AlGa2N3 (Imm2) by revPBE (remark: doubtful: it includes the strain energy of another functional's geometry) => energy relative to the Cc order 0.422 meV/atom
Cu2SnS3 (Cm), Imm2 order by PBEsol (remark: doubtful: it includes the strain energy of another functional's geometry) => energy relative to the Cc order -0.397 meV/atom
TiMoN$_{2}$ (P$\bar{3}$m1), P$\bar{3}$m1 ordering, 25% unlike pairs by r2SCAN (remark: doubtful: it includes the strain energy of another functional's geometry) => energy relative to the Cc order 1.141 meV/atom
ScInAlN3 (P21) by PET-MAD-S 1.6+D3(BJ) (machine-learned potential) => energy relative to the Cc order 0.951 meV/atom